{"compound": "nickel monosilicide (NiSi)", "space_group": "Pnma", "system": "unsupported (001) film with a thickness of 1.11 nm, made, 16-atomic-layer slab, Si-terminated on both sides, unrelaxed spacing of 0.59 Å to the subsurface Ni layer, ordered N adlayer (5.9 atoms/nm²) on the top surface, T = 300 K, transport along [010], projected onto atomic spheres", "method": "DFT (r2SCAN)", "share of the ballistic conductance (on the adsorbed N) [%]": 6.4, "share of the ballistic conductance (layer 1 from the top, Si) [%]": 3.5, "share of the ballistic conductance (layer 2 from the top, Ni) [%]": 14.7, "share of the ballistic conductance (layer 3 from the top, Ni) [%]": 11.8, "share of the ballistic conductance (layer 4 from the top, Si) [%]": 2.0, "share of the ballistic conductance (layer 5 from the top, Si) [%]": 1.8}